DFT results

Crystal & Space group & Method & Result \\
\hline
trigonal SnGeTeI$_{2}$ & P3m1 & r2SCAN+rVV10 & density 5.53 g/cm³; energy above competing phases 53 meV/atom; cohesive energy 2.88 eV/atom \\
AgSc(CO3)2 & R-3 & r2SCAN+D4 & density 4.01 g/cm³; energy above competing phases -64 meV/atom \\
monoclinic Lu$_{2}$Ge$_{2}$O$_{7}$ (lutetium digermanate) & C2/m & DFT-r2SCAN & density 6.76 g/cm³; cohesive energy 6.11 eV/atom \\
orthorhombic K$_{2}$SiP$_{2}$ & Ibam & r2SCAN+rVV10 & density 2.10 g/cm³; energy above competing phases -104 meV/atom; cohesive energy 3.36 eV/atom \\